First-principles data

## monoclinic Co4Cu5Ni (P2/m, No. 10), +1.6% uniaxial deformation along [100]
DFT-PBEsol results
theoretical bandgap: 0.0 eV